Calculated properties

crystal & symmetry & case & theory & calculated band gap [eV] & measured \\
\hline
ordered Sn0.25Ge0.75SSe & - & atomically thin sheet & HSE06@PBE & 0.85 & - \\
stannous sulfide & Pnma & (0 1 0) facet, 8.0 Å thick film & PBE0@PBE & 2.31 & bulk SnS (orthorhombic, Pnma): band gap = 1.11 eV (single crystal, 77 K, indirect, optical absorption) \\
Ge2O6Ti & C2 & (0 0 1) facet, 17.6 Å thick film & HSE06 & 5.69 & - \\
ordered Sc0.8In0.2N & I4/mmm & (1 1 0) facet, 4.5 Å thick film & r2SCAN & 1.43 & - \\